Simulation summary

At the r2SCAN+D3(BJ) level, SiGe3S4Se4 [Imm2] shows a formation energy per atom of -0.4 eV/atom. At the PBEsol level, cubic intermetallic MnFe2Sn [Fm-3m, #225] (remark: not the ground state) shows a formation energy per atom of 0.1 eV/atom. At the r2SCAN level, tetragonal intermetallic Pt2FePd5 [I4/mmm, #139] shows a formation energy per atom of -0.1 eV/atom. At the PBEsol level, B11 TiAu [P4/nmm] shows a formation energy per atom of -0.5 eV/atom.